We ran r2SCAN on IrGe4 (space group P3121) and found that its average volume per atom is 17.5 Å³ per atom.
We ran r2SCAN on KRu<sub>2</sub>P<sub>2</sub> (space group I4/mmm) and found that its B<sub>0</sub> is 55 GPa.
We ran r2SCAN+U+rVV10 on the (100) surface of CaMoO3 (space group Pnma) and found that its surface energy γ is 1.60 J/m2.
We ran RPBE on MgAg<sub>3</sub>Al (space group P2<sub>1</sub>/c) and found that its H adsorption energy (RPBE) is 0.23 eV.
When SrCa<sub>3</sub>Ti<sub>4</sub>O<sub>12</sub> (space group Pm) is calculated with HSE06, the theoretical SOC-corrected band gap is 3.86 eV.
When SrAl2Ge2 (space group P-3m1) is calculated with r2SCAN+rVV10, the Wulff shape elongation is 1.21, the flatness of the Wulff construction is 1, the mean specific surface energy of the Wulff polyhedron is 0.76 J/m2 and the E<sub>form</sub> (5 nm NP) is -0.342 eV/atom.
We ran r2SCAN on CaSb<sub>4</sub>O<sub>8</sub> (space group P-1) and found that its r2SCAN electronic dielectric constant is 5.22.
We ran r2SCAN on Cs2PbO3 (space group Cmcm) and found that its shear modulus is 13 GPa and its elastic modulus is 34 GPa.
When CuNbTe<sub>2</sub> (space group P2<sub>1</sub>/m) is calculated with r2SCAN, the shear modulus is 40 GPa and the elastic modulus is 101 GPa.
We ran r2SCAN on Ag<sub>2</sub>MnSnTe<sub>4</sub> (space group I-42m) and found that its theoretical minimum direct band gap is 0.32 eV.
We ran r2SCAN on Hf<sub>2</sub>NbMn<sub>8</sub>Al (11-22) (space group P3m1) and found that its surface energy γ is 2.02 J/m2.
We ran r2SCAN on HfTaGe (space group Pnma) and found that its B<sub>0</sub> is 172 GPa.